Relaxed structures from a DFT study of Au on Re's site at the I2 stacking fault on (0001) in Re (P63/mmc)

They can include metastable forms and reference structures, such as a clean host or a free molecule. Learned potentials proposed many of the starting structures, and made any amorphous part.

A guest at one site (AuRe143), relaxed in r2SCAN:
144
Lattice="8.2762 -4.7783 0 0 9.5565 0 -1.3794 -0.7964 26.7764" pbc="T T T"
Re 6.896 -3.983 2.209
Re 2.757 -1.594 2.21
Re 4.135 0.796 2.21
Re 6.895 0.795 2.211
Re -0.002 3.184 2.21
Re 2.757 3.184 2.21
Re 4.136 5.574 2.211
Re -0.001 7.963 2.209
Re 5.515 -1.593 2.254
Re 1.377 0.795 2.27
Re 5.516 3.185 2.254
Re 1.377 5.573 2.254
Re 6.902 -2.39 4.45
Re 1.381 7.172 4.45
Re 4.131 -2.39 4.455
Re -0.004 -0.002 4.452
Re 2.767 -0.002 4.453
Re 5.518 0.01 4.452
Re 1.382 2.397 4.453
Re 4.138 2.389 4.452
Re 6.907 2.388 4.453
Re -0.004 4.773 4.455
Re 2.767 4.774 4.452
Re 5.521 4.788 4.453
Re 1.377 0.795 6.642
Re 6.895 -3.982 6.718
Re 2.758 -1.595 6.718
Re 5.516 -1.594 6.65
Re 4.137 0.795 6.717
Re 6.895 0.796 6.695
Re -0.002 3.186 6.718
Re 2.757 3.185 6.717
Re 5.516 3.185 6.65
Re 1.378 5.574 6.65
Re 4.137 5.573 6.695
Re -0.001 7.962 6.718
Re 4.15 -2.39 8.907
Re 6.889 -2.383 8.913
Re -0.006 -0.004 8.88
Re 2.768 -0.002 8.879
Re 5.526 -0.007 8.908
Re 1.382 2.398 8.879
Re 4.151 2.396 8.91
Re 6.889 2.387 8.908
Re 0.005 4.789 8.907
Re 2.757 4.789 8.908
Re 5.512 4.773 8.908
Re 1.381 7.157 8.913
Re 6.863 -3.983 11.139
Re 2.771 -1.621 11.141
Au 1.379 0.796 11.141
Re 4.17 0.797 11.139
Re -0.018 3.21 11.141
Re 2.775 3.213 11.139
Re -0.018 7.935 11.139
Re 5.521 -1.595 11.181
Re 6.897 0.794 11.154
Re 5.51 3.181 11.182
Re 1.379 5.579 11.181
Re 4.136 5.576 11.154
Re 5.509 -3.184 13.383
Re 1.379 -0.816 13.416
Re 4.135 -0.793 13.374
Re 6.892 -0.791 13.384
Re -0.018 1.603 13.416
Re 2.779 1.605 13.42
Re 5.527 1.593 13.383
Re 1.381 3.977 13.374
Re 4.143 3.99 13.383
Re 6.901 3.984 13.373
Re -0.003 6.363 13.383
Re 2.761 6.364 13.384
Re 4.132 -2.388 15.613
Re 6.89 -2.389 15.629
Re -0.004 -0.002 15.621
Re 2.757 -0.004 15.63
Re 5.508 0 15.622
Re 1.375 2.389 15.63
Re 4.139 2.389 15.621
Re 6.898 2.392 15.624
Re -0.002 4.772 15.613
Re 2.754 4.77 15.622
Re 5.52 4.778 15.624
Re 1.377 7.161 15.629
Re 1.38 -0.796 17.847
Re 0.001 1.593 17.847
Re 2.762 1.595 17.846
Re 5.516 -3.184 17.854
Re 4.142 -0.798 17.856
Re 6.9 -0.794 17.852
Re 5.519 1.595 17.854
Re 1.38 3.986 17.856
Re 4.14 3.982 17.854
Re 6.898 3.982 17.854
Re 0.001 6.369 17.854
Re 2.762 6.372 17.852
Re 4.135 -2.39 20.092
Re 6.894 -2.39 20.07
Re -0.002 -0.001 20.092
Re 2.756 -0.001 20.068
Re 5.515 -0.001 20.073
Re 1.377 2.387 20.068
Re 4.138 2.389 20.091
Re 6.896 2.388 20.072
Re -0.002 4.776 20.092
Re 2.757 4.776 20.073
Re 5.516 4.778 20.072
Re 1.377 7.165 20.07
Re 5.522 -3.185 22.311
Re 1.385 -0.796 22.313
Re 4.14 -0.791 22.31
Re 6.896 -0.797 22.313
Re 0.003 1.598 22.313
Re 2.759 1.593 22.313
Re 5.524 1.594 22.312
Re 1.385 3.981 22.31
Re 4.142 3.987 22.312
Re 6.897 3.982 22.312
Re 0.003 6.374 22.311
Re 2.758 6.37 22.313
Re 4.136 -2.391 24.518
Re -0.002 -0.001 24.516
Re 5.514 -0.001 24.548
Re 4.135 2.387 24.518
Re -0.003 4.777 24.518
Re 2.756 4.776 24.548
Re 6.895 -2.391 24.552
Re 2.756 -0.001 24.553
Re 1.376 2.387 24.553
Re 6.895 2.387 24.552
Re 5.515 4.777 24.552
Re 1.377 7.167 24.552
Re 2.766 -3.181 26.769
Re 5.516 -3.181 26.772
Re -1.371 -0.792 26.768
Re 1.378 -0.791 26.769
Re 4.142 -0.799 26.772
Re 0.004 1.589 26.769
Re 2.766 1.597 26.77
Re 5.516 1.597 26.771
Re -1.371 3.986 26.769
Re 1.379 3.987 26.772
Re 4.141 3.979 26.771
Re 0.003 6.368 26.772

A guest at one site (AuRe143), relaxed in r2SCAN:
144
Lattice="8.2762 -4.7783 0 0 9.5565 0 -1.3794 -0.7964 26.7764" pbc="T T T"
Re 4.141 -2.388 0.019
Re 0.003 0.001 0.035
Re 4.14 2.39 0.019
Re 0.002 4.781 0.019
Re 6.887 -3.979 2.229
Re 2.753 -1.593 2.227
Re 5.521 -1.592 2.229
Re 1.386 0.8 2.229
Re 4.135 0.789 2.227
Re 6.89 0.799 2.226
Re -0.003 3.181 2.227
Re 2.751 3.187 2.227
Re 5.518 3.186 2.229
Re 1.382 5.577 2.229
Re 4.137 5.567 2.226
Re -0.003 7.954 2.229
Re 4.134 -2.384 4.429
Re 0.001 0.001 4.372
Re 4.146 2.394 4.43
Re 0.002 4.772 4.429
Re 6.899 -2.387 4.481
Re 2.761 0.002 4.481
Re 5.52 0.002 4.458
Re 1.382 2.39 4.481
Re 6.9 2.391 4.481
Re 2.761 4.779 4.458
Re 5.52 4.78 4.481
Re 1.382 7.168 4.481
Re 6.889 -3.978 6.675
Re 2.773 -1.601 6.696
Re 5.516 -1.595 6.687
Re 1.386 0.8 6.674
Re 4.138 0.797 6.688
Re 6.898 0.795 6.689
Re 0 3.202 6.696
Re 2.759 3.185 6.688
Re 5.501 3.176 6.695
Re 1.377 5.574 6.687
Re 4.137 5.576 6.689
Re -0.001 7.955 6.675
Re 4.121 -2.376 8.922
Re 6.853 -2.383 8.893
Au 0.002 0.001 8.916
Re 2.789 0.039 8.893
Re 5.521 0.001 8.905
Re 6.918 2.349 8.892
Re 1.428 2.395 8.893
Re 4.16 2.402 8.921
Re 0.003 4.757 8.922
Re 2.762 4.781 8.905
Re 5.493 4.816 8.892
Re 1.363 7.126 8.893
Re 6.881 -3.973 11.18
Re 2.754 -1.588 11.154
Re 5.515 -1.591 11.159
Re 1.398 0.807 11.18
Re 4.142 0.796 11.159
Re 6.896 0.793 11.157
Re 0.002 3.179 11.154
Re 2.761 3.189 11.159
Re 5.52 3.187 11.154
Re 1.38 5.571 11.159
Re 4.134 5.575 11.157
Re -0.001 7.945 11.18
Re 5.512 -3.183 13.382
Re 1.389 -0.8 13.39
Re 4.137 -0.797 13.373
Re 6.9 -0.798 13.363
Re 0.001 1.603 13.39
Re 2.766 1.597 13.375
Re 5.518 1.596 13.373
Re 1.378 3.981 13.373
Re 4.141 3.981 13.373
Re 6.889 3.978 13.378
Re -0.001 6.365 13.382
Re 2.759 6.375 13.363
Re 4.134 -2.391 15.633
Re 6.894 -2.389 15.628
Re -0.003 -0.002 15.627
Re 2.755 0.002 15.627
Re 5.516 -0.002 15.63
Re 1.379 2.385 15.627
Re 4.135 2.388 15.633
Re 6.896 2.391 15.627
Re -0.004 4.775 15.633
Re 2.757 4.778 15.63
Re 5.519 4.777 15.627
Re 1.378 7.165 15.628
Re 5.52 -3.185 17.837
Re 1.381 -0.796 17.837
Re 4.141 -0.796 17.839
Re 0.002 1.594 17.837
Re 5.517 1.593 17.837
Re 1.381 3.984 17.839
Re 4.138 3.982 17.837
Re 0.001 6.373 17.837
Re 6.898 -0.796 17.858
Re 2.759 1.593 17.859
Re 6.897 3.982 17.86
Re 2.76 6.372 17.858
Re 4.137 -2.389 20.082
Re 6.894 -2.394 20.082
Re 0.001 0.001 20.076
Re 2.755 -0.004 20.082
Re 5.512 0.001 20.082
Re 1.374 2.388 20.082
Re 4.14 2.39 20.082
Re 6.895 2.385 20.082
Re 0 4.777 20.082
Re 2.757 4.773 20.082
Re 5.513 4.779 20.082
Re 1.374 7.167 20.082
Re 5.519 -3.185 22.32
Re 1.38 -0.794 22.32
Re 4.14 -0.795 22.315
Re 6.898 -0.796 22.287
Re 0.002 1.593 22.32
Re 2.76 1.594 22.288
Re 5.519 1.594 22.319
Re 1.382 3.983 22.315
Re 4.14 3.983 22.319
Re 6.898 3.983 22.28
Re 0.001 6.372 22.32
Re 2.76 6.372 22.287
Re 4.131 -2.394 24.541
Re 6.893 -2.386 24.544
Re -0.007 -0.004 24.545
Re 2.755 0.002 24.542
Re 5.517 -0.004 24.543
Re 1.379 2.385 24.542
Re 4.129 2.384 24.544
Re 6.893 2.393 24.544
Re -0.008 4.774 24.541
Re 2.755 4.78 24.543
Re 5.518 4.773 24.544
Re 1.381 7.163 24.544
Re 5.52 -3.183 26.752
Re 1.382 -0.795 26.752
Re 4.141 -0.795 26.76
Re 0.002 1.595 26.752
Re 5.519 1.594 26.752
Re 1.382 3.984 26.76
Re 4.14 3.982 26.752
Re 0.003 6.372 26.752

A guest at one site (AuRe143), relaxed in r2SCAN:
144
Lattice="8.2762 -4.7783 0 0 9.5565 0 -1.3794 -0.7964 26.7764" pbc="T T T"
Re 5.52 -1.597 2.214
Re 1.376 0.794 2.178
Re 6.894 0.795 2.235
Re 5.509 3.181 2.213
Re 1.377 5.579 2.214
Re 4.136 5.573 2.235
Re 6.894 -3.984 2.252
Re 2.757 -1.594 2.252
Re 4.136 0.794 2.252
Re -0.002 3.184 2.252
Re 2.756 3.185 2.252
Re -0.003 7.962 2.252
Re -0.008 -0.005 4.435
Re 2.77 -0.004 4.435
Re 1.381 2.401 4.435
Re 4.141 -2.389 4.451
Re 6.887 -2.382 4.457
Re 5.52 0.001 4.452
Re 4.153 2.398 4.457
Re 6.898 2.389 4.451
Re 0.002 4.78 4.451
Re 2.761 4.781 4.452
Re 5.518 4.779 4.451
Re 1.381 7.155 4.457
Re 6.872 -4.019 6.689
Re 2.8 -1.596 6.688
Re 5.541 -1.608 6.7
Au 1.378 0.796 6.685
Re 4.16 0.758 6.688
Re 6.895 0.795 6.686
Re 0.018 3.222 6.688
Re 2.737 3.223 6.688
Re 5.49 3.17 6.7
Re 1.378 5.602 6.7
Re 4.136 5.574 6.686
Re -0.045 7.961 6.689
Re 4.14 -2.388 8.907
Re 6.895 -2.385 8.907
Re -0.013 -0.008 8.923
Re 2.775 -0.006 8.924
Re 5.521 0.001 8.907
Re 1.382 2.406 8.924
Re 4.146 2.394 8.907
Re 6.899 2.389 8.907
Re 0.002 4.78 8.907
Re 2.762 4.781 8.907
Re 5.519 4.78 8.907
Re 1.382 7.163 8.907
Re 6.899 -3.984 11.142
Re 2.758 -1.589 11.143
Re 4.134 0.796 11.143
Re 0.003 3.183 11.143
Re 2.756 3.183 11.143
Re -0.001 7.967 11.142
Re 5.526 -1.598 11.155
Re 1.38 0.797 11.201
Re 6.897 0.797 11.16
Re 5.508 3.18 11.156
Re 1.379 5.585 11.155
Re 4.138 5.574 11.16
Re 5.517 -3.186 13.38
Re 1.378 -0.798 13.378
Re 4.138 -0.796 13.371
Re 6.898 -0.796 13.378
Re -0.002 1.593 13.378
Re 2.761 1.594 13.38
Re 5.517 1.593 13.38
Re 1.38 3.982 13.371
Re 4.138 3.982 13.38
Re 6.896 3.982 13.37
Re 0 6.371 13.38
Re 2.759 6.372 13.378
Re 4.136 -2.39 15.631
Re 6.893 -2.39 15.627
Re -0.002 -0.001 15.63
Re 2.756 -0.001 15.621
Re 5.515 -0.002 15.625
Re 1.377 2.388 15.621
Re 4.137 2.388 15.635
Re 6.894 2.388 15.624
Re -0.002 4.777 15.631
Re 2.755 4.777 15.625
Re 5.515 4.776 15.624
Re 1.377 7.164 15.627
Re 5.52 -3.186 17.843
Re 1.382 -0.796 17.843
Re 4.14 -0.794 17.844
Re 6.898 -0.796 17.845
Re 0.001 1.595 17.843
Re 2.76 1.593 17.845
Re 5.521 1.593 17.844
Re 1.383 3.982 17.844
Re 4.14 3.985 17.844
Re 6.897 3.982 17.845
Re 0.001 6.373 17.843
Re 2.76 6.372 17.845
Re 4.137 -2.391 20.071
Re 6.896 -2.391 20.089
Re -0.001 -0.001 20.067
Re 2.756 -0.001 20.089
Re 5.515 -0.002 20.084
Re 1.377 2.388 20.089
Re 4.137 2.388 20.071
Re 6.895 2.388 20.089
Re -0.002 4.778 20.071
Re 2.756 4.777 20.084
Re 5.516 4.777 20.089
Re 1.377 7.167 20.089
Re 5.518 -3.182 22.309
Re 1.38 -0.793 22.306
Re 4.141 -0.797 22.308
Re 6.902 -0.793 22.306
Re 0.003 1.591 22.306
Re 2.764 1.596 22.306
Re 5.518 1.596 22.308
Re 1.38 3.985 22.308
Re 4.141 3.981 22.308
Re 6.902 3.985 22.306
Re 0.003 6.37 22.309
Re 2.764 6.374 22.306
Re 6.894 -2.391 24.535
Re 2.756 -0.001 24.535
Re 5.515 -0.002 24.538
Re 1.377 2.388 24.535
Re 6.893 2.387 24.535
Re 2.755 4.777 24.538
Re 5.514 4.776 24.535
Re 1.377 7.166 24.535
Re 4.135 -2.391 24.561
Re -0.003 -0.002 24.577
Re 4.135 2.387 24.561
Re -0.003 4.776 24.561
Re 5.522 -3.184 26.766
Re 1.387 -0.797 26.767
Re 4.141 -0.79 26.769
Re 6.896 -0.798 26.77
Re 0.004 1.6 26.767
Re 2.76 1.594 26.768
Re 5.525 1.593 26.769
Re 1.387 3.981 26.769
Re 4.142 3.988 26.769
Re 6.896 3.981 26.769
Re 0.003 6.374 26.766
Re 2.757 6.371 26.77

A guest at one site (AuRe143), relaxed in r2SCAN:
144
Lattice="8.2762 -4.7783 0 0 9.5565 0 -1.3794 -0.7964 26.7764" pbc="T T T"
Re 6.872 -4.022 2.229
Re 2.799 -1.593 2.23
Re 5.539 -1.608 2.226
Au 1.377 0.795 2.223
Re 4.159 0.757 2.229
Re 6.896 0.794 2.228
Re 0.02 3.221 2.23
Re 2.735 3.223 2.229
Re 5.49 3.17 2.226
Re 1.377 5.601 2.226
Re 4.135 5.575 2.228
Re -0.047 7.962 2.229
Re 4.141 -2.388 4.455
Re 6.89 -2.383 4.452
Re -0.007 -0.004 4.468
Re 2.771 -0.004 4.469
Re 5.52 0 4.456
Re 1.382 2.401 4.469
Re 4.15 2.396 4.452
Re 6.899 2.39 4.455
Re 0.003 4.78 4.455
Re 2.76 4.781 4.456
Re 5.519 4.779 4.455
Re 1.381 7.158 4.452
Re 6.895 -3.985 6.669
Re 2.758 -1.594 6.669
Re 5.523 -1.597 6.697
Re 1.378 0.796 6.748
Re 4.136 0.794 6.67
Re 6.896 0.795 6.688
Re -0.001 3.185 6.669
Re 2.756 3.185 6.67
Re 5.509 3.181 6.697
Re 1.378 5.581 6.697
Re 4.137 5.574 6.688
Re -0.004 7.964 6.669
Re 4.138 -2.389 8.908
Re 6.9 -2.388 8.908
Re -0.002 -0.001 8.91
Re 2.766 -0.001 8.91
Re 5.52 0.005 8.907
Re 1.382 2.396 8.91
Re 4.14 2.39 8.908
Re 6.902 2.39 8.907
Re 0 4.778 8.908
Re 2.764 4.778 8.907
Re 5.521 4.783 8.907
Re 1.382 7.17 8.908
Re 5.516 -1.591 11.147
Re 1.379 0.796 11.132
Re 5.519 3.186 11.148
Re 1.38 5.572 11.147
Re 6.895 -3.982 11.164
Re 2.759 -1.593 11.165
Re 4.14 0.798 11.164
Re 6.897 0.796 11.157
Re 0 3.186 11.165
Re 2.761 3.187 11.164
Re 4.137 5.575 11.157
Re -0.002 7.962 11.164
Re 5.517 -3.184 13.375
Re 1.379 -0.794 13.374
Re 4.139 -0.795 13.378
Re 6.896 -0.798 13.376
Re 0.002 1.591 13.374
Re 2.759 1.593 13.376
Re 5.519 1.595 13.376
Re 1.381 3.982 13.378
Re 4.141 3.983 13.376
Re 6.895 3.981 13.378
Re 0.001 6.37 13.375
Re 2.757 6.371 13.376
Re 4.136 -2.392 15.624
Re 6.896 -2.391 15.631
Re -0.002 -0.001 15.621
Re 2.757 -0.002 15.632
Re 5.515 0 15.628
Re 1.377 2.388 15.632
Re 4.135 2.387 15.624
Re 6.895 2.388 15.632
Re -0.003 4.778 15.624
Re 2.757 4.776 15.628
Re 5.515 4.777 15.632
Re 1.377 7.168 15.631
Re 5.518 -3.183 17.845
Re 1.38 -0.794 17.844
Re 4.141 -0.797 17.844
Re 6.899 -0.795 17.843
Re 0.002 1.592 17.844
Re 2.761 1.594 17.844
Re 5.518 1.594 17.844
Re 1.381 3.984 17.844
Re 4.14 3.981 17.844
Re 6.899 3.983 17.843
Re 0.002 6.37 17.845
Re 2.761 6.372 17.843
Re 4.135 -2.391 20.091
Re 6.895 -2.391 20.077
Re -0.002 -0.001 20.109
Re 2.757 -0.001 20.077
Re 5.515 -0.002 20.081
Re 1.378 2.389 20.077
Re 4.135 2.388 20.092
Re 6.894 2.388 20.077
Re -0.003 4.776 20.091
Re 2.756 4.777 20.081
Re 5.515 4.777 20.077
Re 1.377 7.167 20.077
Re 5.52 -3.184 22.305
Re 1.385 -0.796 22.306
Re 4.14 -0.791 22.307
Re 6.897 -0.798 22.308
Re 0.003 1.597 22.306
Re 2.761 1.594 22.308
Re 5.523 1.593 22.307
Re 1.385 3.981 22.307
Re 4.142 3.987 22.307
Re 6.896 3.981 22.308
Re 0.003 6.372 22.305
Re 2.757 6.372 22.308
Re 4.14 -2.394 24.537
Re -0.003 -0.002 24.499
Re 5.514 -0.002 24.545
Re 4.129 2.384 24.538
Re -0.003 4.782 24.537
Re 2.755 4.776 24.545
Re 6.894 -2.391 24.562
Re 2.755 -0.003 24.563
Re 1.375 2.387 24.563
Re 6.893 2.388 24.563
Re 5.514 4.775 24.563
Re 1.376 7.166 24.562
Re 2.761 -3.185 26.767
Re 5.509 -3.178 26.772
Re 1.394 -0.801 26.754
Re 4.142 -0.795 26.767
Re 0.003 1.607 26.754
Re 2.772 1.601 26.771
Re 5.52 1.592 26.768
Re -1.378 3.983 26.767
Re 1.382 3.984 26.767
Re 4.139 3.984 26.768
Re 6.888 3.977 26.753
Re 0.002 6.36 26.772

A guest at one site (AuRe143), relaxed in r2SCAN:
144
Lattice="8.2762 -4.7783 0 0 9.5565 0 -1.3794 -0.7964 26.7764" pbc="T T T"
Au 0.003 0.002 -0.001
Re 4.166 2.405 -0.002
Re 6.883 -3.976 2.244
Re 2.767 -1.6 2.224
Re 5.517 -1.593 2.23
Re 1.389 0.802 2.244
Re 4.138 0.794 2.229
Re 6.895 0.795 2.23
Re -0.002 3.196 2.224
Re 2.756 3.187 2.229
Re 5.505 3.178 2.225
Re 1.379 5.574 2.23
Re 4.136 5.574 2.23
Re -0.002 7.949 2.244
Re 6.9 -2.387 4.436
Re 2.761 0.002 4.436
Re 1.382 2.39 4.436
Re 6.9 2.391 4.436
Re 5.521 4.78 4.436
Re 1.382 7.169 4.436
Re 4.136 -2.385 4.457
Re 0.001 0.001 4.497
Re 5.521 0.002 4.453
Re 4.146 2.394 4.457
Re 0.003 4.774 4.457
Re 2.762 4.78 4.453
Re 6.893 -3.981 6.692
Re 2.758 -1.594 6.693
Re 5.519 -1.593 6.69
Re 1.381 0.797 6.69
Re 4.136 0.793 6.691
Re 6.893 0.798 6.691
Re -0.002 3.186 6.693
Re 2.754 3.186 6.691
Re 5.516 3.184 6.691
Re 1.38 5.576 6.69
Re 4.138 5.571 6.691
Re -0.001 7.96 6.692
Re 4.141 -2.388 8.901
Re 6.899 -2.387 8.909
Re 0.002 0.001 8.886
Re 2.762 0.001 8.91
Re 5.52 0.001 8.908
Re 1.382 2.391 8.91
Re 4.14 2.39 8.899
Re 6.898 2.39 8.91
Re 0.003 4.78 8.901
Re 2.761 4.78 8.908
Re 5.519 4.779 8.91
Re 1.382 7.168 8.909
Re 6.897 -3.982 11.158
Re 2.759 -1.592 11.157
Re 5.516 -1.594 11.159
Re 1.38 0.797 11.16
Re 4.138 0.796 11.158
Re 6.896 0.796 11.159
Re 0.001 3.185 11.157
Re 2.759 3.186 11.158
Re 5.515 3.184 11.157
Re 1.377 5.574 11.159
Re 4.138 5.574 11.159
Re 0 7.964 11.158
Re 5.518 -3.188 13.382
Re 1.38 -0.796 13.383
Re 4.138 -0.796 13.379
Re 6.897 -0.798 13.37
Re 0 1.593 13.383
Re 2.759 1.593 13.371
Re 5.518 1.594 13.382
Re 1.38 3.982 13.379
Re 4.139 3.982 13.382
Re 6.895 3.981 13.364
Re -0.002 6.373 13.382
Re 2.758 6.372 13.37
Re 4.134 -2.392 15.626
Re 6.894 -2.388 15.627
Re -0.004 -0.002 15.627
Re 2.756 0 15.627
Re 5.516 -0.002 15.627
Re 1.378 2.386 15.627
Re 4.132 2.386 15.627
Re 6.894 2.39 15.627
Re -0.004 4.776 15.626
Re 2.756 4.778 15.627
Re 5.517 4.775 15.627
Re 1.378 7.164 15.627
Re 5.519 -3.185 17.837
Re 1.381 -0.796 17.836
Re 4.14 -0.796 17.843
Re 0.001 1.594 17.836
Re 5.518 1.593 17.837
Re 1.38 3.983 17.843
Re 4.139 3.982 17.837
Re 0.002 6.372 17.837
Re 6.898 -0.795 17.859
Re 2.759 1.593 17.86
Re 6.898 3.983 17.879
Re 2.76 6.371 17.859
Re 4.139 -2.389 20.081
Re 6.894 -2.393 20.08
Re 0.003 0.002 20.082
Re 2.755 -0.006 20.081
Re 5.511 0.001 20.08
Re 1.372 2.389 20.081
Re 4.137 2.389 20.081
Re 6.894 2.382 20.08
Re 0 4.779 20.081
Re 2.757 4.772 20.08
Re 5.51 4.779 20.08
Re 1.375 7.166 20.08
Re 6.899 3.983 22.248
Re 5.52 -3.184 22.331
Re 1.382 -0.793 22.331
Re 4.14 -0.795 22.312
Re 6.898 -0.803 22.297
Re 0.004 1.593 22.331
Re 2.768 1.598 22.297
Re 5.521 1.593 22.331
Re 1.381 3.983 22.312
Re 4.141 3.985 22.331
Re 0.002 6.372 22.331
Re 2.754 6.375 22.297
Re 4.135 -2.391 24.54
Re 6.894 -2.379 24.546
Re 0.006 0.004 24.529
Re 2.757 -0.002 24.542
Re 5.515 -0.002 24.541
Re 1.377 2.388 24.542
Re 4.123 2.38 24.544
Re 6.893 2.377 24.529
Re -0.003 4.777 24.54
Re 2.756 4.778 24.541
Re 5.505 4.782 24.529
Re 1.387 7.16 24.546
Re 2.739 -3.17 26.773
Re 5.478 -3.184 26.766
Re 1.405 -0.756 26.766
Re 4.142 -0.796 26.768
Re 0.048 1.595 26.766
Re 5.543 1.556 26.766
Re -1.376 3.957 26.773
Re 1.382 3.985 26.768
Re 4.119 4.022 26.766
Re -0.018 6.336 26.766
